PBEsol+D3(BJ) run on AgAuTe (Cmcm), (100) surface, 4.4 Å film finished: EA = 3.11 eV
PBEsol run on Co1 Fe1 Ni1, (010)-oriented film, roughly 9 angstroms thick, using the ordered phase's crystallographic axes, outermost iron atoms replaced by manganese finished: vacuum work function = 4.69 eV
HSE06 run on Ge1 Si2 Sn1 (Cm) finished: calculated band gap = 0.36 eV
PBE run on W3Mo2Si10 (Fmmm) finished: ΔEf = -0.40 eV per atom
B3LYP run on Cd1 Mg4 O6 Zn1 (Pm), neutral oxygen monovacancy (next to 5 Mg and 1 Zn), 24-atom host supercell finished: calculated largest spacing between adjacent energy levels near the Fermi level = 2.975 eV, calculated HOMO-LUMO gap = 2.975 eV
r2SCAN run on Al1 N2 O1 Ta1 (Cc), substitutional titanium on the tantalum site, 1 out of 6 finished: calculated largest spacing between adjacent energy levels near the Fermi level = 2.739 eV, calculated HOMO-LUMO gap = 0.544 eV
PET-OMAD-S (machine-learned potential) run on S4 Se3 Sn2 Te1 Zr2, free-standing 2D crystal finished: mixing energy relative to isostructural ZrSnS₂Se₂ and ZrSnS₂Te₂ sheets = 4.496 meV per atom
HSE06 run on HgZnSeTe (R3m), (11-20) surface, 8.6 Å film finished: EA = 4.05 eV